DFT results

When Co2NiSi6 (I4/mmm) (-1% uniaxial strain along [100]) is calculated with PBE, the volume is 13 Å³ per atom.